First-principles data

| Crystal | Symmetry | Case | Method | Remark | Result |
|---|---|---|---|---|---|
| monoclinic HfO2 | P2_1/c, monoclinic | S substituting for O, 3-fold Hf-coordinated O site, mean distance 2.08 Å, total magnetic moment 0 μB for q = +6 and 1 μB for q = +5, metastable configuration for q = +5 | HSE06 hybrid DFT | it has rearranged away from the named sites; the same atoms are lower as another defect; one charge is never the lowest (negative U); an unsure charge correction; the carrier changes its orbital on the way; the host also self-traps holes; such barriers missed their lab check, and real ones can be far lower | classical hole capture barrier at charge +5 from the configuration coordinate diagram 0.00 eV; Marcus barrier for valence-band hole capture by the +5 charge state 0.06 eV |
| wurtzite GaN | P6_3mc, hexagonal | antisite Ga on the N sublattice, total magnetization (μB): 0 for q = +4, 1 for q = +3 | HISS | one charge is never the lowest (negative U); an unsure charge correction; from an extrapolated curve; such barriers missed their lab check, and real ones can be far lower | classical electron capture barrier at charge +4 from the configuration coordinate diagram 1.73 eV |